r2SCAN on HSE06 geometries run on α-Al2O3 (space group R-3c, No. 167), lanthanum–gallium defect pair (La(Al)–Ga(Al)), charge -1, spin 1/2, about C1 symmetry, nucleus: Al with 6 O at 1.84 to 1.98 Å, 3.67 Å from the atom with the most spin (remark: this charge is never the stable one; the isotropic part lacks core polarization) finished: ²⁷Al isotropic hyperfine coupling constant = 7.85 MHz, axial part b of the aluminum-27 hyperfine interaction (A∥ = A_iso + 2b) = 0.34 MHz
PBEsol on HSE06 geometries run on AlN, vacancy–scandium defect pair (V(N)–Sc(Al)), charge -2, spin 1/2, about C1 symmetry, nucleus: Al with 4 N at 1.85 to 1.90 Å, 5.28 Å from the atom with the most spin (remark: the isotropic part lacks core polarization) finished: ²⁷Al isotropic hyperfine coupling constant = 30.3 MHz, axial part b of the aluminum-27 hyperfine interaction (A∥ = A_iso + 2b) = 1.53 MHz